Within LDA, ScSe$_5$ (Cmcm, orthorhombic) (remark: doubtful: it includes the strain energy of another functional's geometry) is found to have a ΔE$_f$ of -0.63 eV/atom.